First-principles data

At the DFT-r2SCAN level, GaAlN2 (P3m1) shows an enthalpy of formation of -1.13 eV per atom.

At the DFT-r2SCAN level, LiNi6O7 (C2/m) shows an enthalpy of formation of -1.25 eV per atom.

According to DFT-r2SCAN, ZrLaN2 (Fd-3m) has an enthalpy of formation of -1.73 eV per atom.

According to r2SCAN+U, CuLaO3 (P2_1/c) has an enthalpy of formation of -2.25 eV per atom.

According to DFT-r2SCAN, Au2ZnO2 (P4_12_12) has an enthalpy of formation of -0.57 eV per atom.

At the r2SCAN+U level, Rh3Pt3Co4Mg3Cu13O26 (R3) shows an enthalpy of formation of -1.12 eV per atom.

According to DFT-r2SCAN, Os12GeSi11 (P3) has an enthalpy of formation of -0.33 eV per atom.

At the DFT-r2SCAN level, Al2CsI6F (Pa-3) shows an enthalpy of formation of -1.41 eV per atom.

At the DFT-r2SCAN level, NaCdBS3 (Cc) shows an enthalpy of formation of -0.85 eV per atom.

According to DFT-r2SCAN, Nb2TaK3B6O18 (Pmn2_1) has an enthalpy of formation of -2.72 eV per atom.

Experimentally, FeSi (P213) has a formation enthalpy of -19 kcal/mol (298 K). According to DFT-r2SCAN, B2 FeSi has an enthalpy of formation of -0.27 eV per atom.

According to DFT-r2SCAN, Sr6La3Ga2GeV6O27 (P-31m) has an enthalpy of formation of -2.97 eV per atom.

According to DFT-r2SCAN, AlNiTa (F-43m) has an enthalpy of formation of -0.38 eV per atom.

At the DFT-r2SCAN level, Tm5Mg2S8 (Immm) shows an enthalpy of formation of -2.13 eV per atom.

At the DFT-PBEsol level, WInO4 (C2/m) shows an enthalpy of formation of -1.90 eV per atom.

According to DFT-r2SCAN, Ti2W7Sn (P4/mmm) has an enthalpy of formation of -0.07 eV per atom.

According to DFT-r2SCAN, NiNb2 (I4/mcm) has an enthalpy of formation of -0.17 eV per atom.

At the r2SCAN+rVV10 level, HgAg2Br4 (Cmmm) shows an enthalpy of formation of -0.47 eV per atom.

At the DFT-PBEsol level, Mo2U2C3 (C2/m) shows an enthalpy of formation of -0.23 eV per atom.

At the DFT-r2SCAN level, In2SeS (R3m) shows an enthalpy of formation of -0.69 eV per atom.

According to DFT-r2SCAN, RhCoCaO4 (Pnma) has an enthalpy of formation of -1.77 eV per atom.

At the r2SCAN+U level, VBO4 (P3_121) shows an enthalpy of formation of -2.43 eV per atom.

According to DFT-r2SCAN, Sc4O3N (R-3m) has an enthalpy of formation of -2.94 eV per atom.

At the DFT-r2SCAN level, Hf5BN4 (I4/m) shows an enthalpy of formation of -1.72 eV per atom.

At the DFT-r2SCAN level, Ni3Co2Fe (Cmmm) shows an enthalpy of formation of -0.07 eV per atom.

In the lab, PtS2 (P-3m1) shows a formation enthalpy of -108.8 kJ/mol, or -0.3759 eV/atom. According to r2SCAN+rVV10, 1T-PtS2 has an enthalpy of formation of -0.45 eV per atom.

According to DFT-r2SCAN, MoK12O6 (R-3) has an enthalpy of formation of -1.19 eV per atom.

According to B3LYP, Na2ZrS3 (C2/m) has an enthalpy of formation of -1.72 eV per atom.

According to DFT-r2SCAN, NiSrO2 (Cmcm) has an enthalpy of formation of -2.04 eV per atom.

Experiment gives SnS (Pnma) a formation enthalpy of -0.518 eV/atom (298 K). According to r2SCAN+rVV10, SnS (Pca2_1) has an enthalpy of formation of -0.47 eV per atom.

At the DFT-r2SCAN level, Ni6FeMn3 (Pm) shows an enthalpy of formation of -0.18 eV per atom.

According to DFT-HSE06, SnCd2GeO6 (R3) has an enthalpy of formation of -1.46 eV per atom.